At the rVV10+SOC level, CePtSi [I4_1md, #109] (under an applied pressure of 4.5 GPa) shows a theoretical band gap of 0.0 eV. When CePtSi (I41md) at ambient pressure is measured, the band gap is 0 eV (a metal, no gap). According to DFT-LDA, CdHgZn3Se5 [R3m, #160] has a theoretical band gap of 0.2 eV.